At the DFT-PBE level, AlGaBSb3 in #20 shows a mean electron mass of 0.07 electron masses. According to DFT-PBE, BeLaSbO in #129 has a mean electron mass of 0.36 electron masses. At the PBE+U level, Li8PbO6 (octalithium plumbate) in #148 shows a mean electron mass of 0.63 electron masses. According to PBE+D3(BJ), W3MoSe8 in Pmm2 (+1.5% biaxial strain in the (010) plane) (remark: doubtful) has a mean electron mass of 0.74 electron masses. At the DFT-PBE level, Hf2PbCaO6 in #99 shows a mean electron mass of 0.49 electron masses. At the mBJ level, ordered Ga0.25Al0.75N in #156 (+1.5% (0001) biaxial strain) shows a mean electron mass of 0.31 electron masses. At the SCAN level, ordered In0.2Al0.8Sb in #8 (remark: doubtful) shows a mean electron mass of 0.23 electron masses. According to DFT-PBEsol, ZrAl2SrO6 in #123 (P = 4 GPa) has a mean electron mass of 0.58 electron masses. At the DFT-PBEsol level, Pb2SnTiS6 in Amm2 shows a mean electron mass of 1.11 electron masses. At the DFT-PBEsol level, alpha-Si3N4 in P31c (-2.25% biaxial strain in the (0001) plane) shows a mean electron mass of 0.70 electron masses. Measurements on Si3N4 (amorphous) find an electron mass of 0.5 m_e (film, approximate value). At the GLLB-SC level, wurtzite aluminum antimonide (remark: doubtful) shows a mean electron mass of 0.17 electron masses. In the lab, AlSb (F-43m) shows an electron mass of 0.3 m_e (mean value). According to DFT-PBE, SbP4TaO10 in Pc (-1% biaxial strain in the (010) plane) has a mean electron mass of 2.04 electron masses. According to PBE+D3(BJ), BiSb3S6 in #160 (remark: doubtful: the gap is so narrow that the bands may be inverted) has a mean electron mass of 0.19 electron masses. According to DFT-PBE, B3PAsSb in #156 has a mean electron mass of 0.33 electron masses. According to GLLB-SC, ordered Si0.5Ge0.5 in #12 (ε_biax = +1.5% in the (100) plane, all other strains zero) (remark: doubtful) has a mean electron mass of 0.11 electron masses. According to DFT-PBE, defect chalcopyrite cadmium indium telluride in #82 has a mean electron mass of 0.09 electron masses. Experiment gives it an electron mass of 0.15 m_e (approximate, nearly independent of composition across the CdIn2Se4-CdIn2Te4 alloys, thermoelectric power). At the WC level, delafossite CuAlO2 in R-3m shows a mean electron mass of 0.66 electron masses. According to DFT-PBE, Zn6CN2Te in Pmn21 has a mean electron mass of 0.13 electron masses. At the DFT-PBEsol level, a sheet of Sn3GeS8 (+2% uniaxial strain along a shortest lattice vector) shows a mean electron mass of 0.40 electron masses. At the PBEsol+U level, ZnHgMgTe3 in #44 (uniaxial strain ∥ [010]: -1%) shows a mean electron mass of 0.07 electron masses. According to DFT-PBE, LaScY2O6 in P3m1 has a mean electron mass of 1.44 electron masses. At the PBE+D4 level, ordered Zn0.5Hg0.5S in #115 (using the CdHgS2 cell parameters) (remark: doubtful: the gap is so narrow that the bands may be inverted) shows a mean electron mass of 0.04 electron masses. According to PBE+D3(BJ), Al3PAs2 in I-4m2 (remark: doubtful) has a mean electron mass of 0.33 electron masses. At the DFT (r2SCAN) level, BiNa2SbO6 in #146 (ε_biax = +1% in the (0001) plane, all other strains zero) shows a mean electron mass of 0.45 electron masses. According to optB88-vdW, ScAlO3 (scandium aluminate) in #155 (uniaxial strain ∥ [0001]: +2.4%) has a mean electron mass of 1.77 electron masses. According to DFT-PBEsol, Ga3Al3P2N4 in Cm has a mean electron mass of 0.21 electron masses. At the DFT (LDA) level, AlB3N4 in Imm2 (at 6 GPa) shows a mean electron mass of 1.60 electron masses. According to DFT-PBE, Ti3SrBa2O9 in #99 (-1.6% (001) biaxial strain) has a mean electron mass of 0.65 electron masses. At the DFT-PBE level, Cu2InScO4 in P-31m (+3% uniaxial strain along [0001], other dimensions held) shows a mean electron mass of 0.60 electron masses. According to PBEsol+D3, ordered Ca0.5Ba0.5O2 in #14 has a mean electron mass of 0.80 electron masses. According to WC, BaCaTi2O6 in P4mm (remark: doubtful) has a mean electron mass of 0.67 electron masses. According to DFT-PBEsol, MgSiO3 (magnesium metasilicate) in #8 (P = 2.5 GPa) has a mean electron mass of 0.38 electron masses.